compound; space group; system; functional; adsorption energy of whole CH4 in r2SCAN [eV]
Y4As3; I-43d; (211) surface plane; DFT (r2SCAN); -0.23
GaRh3Sc2; R-3m; (11-23) surface plane; DFT (r2SCAN); -0.27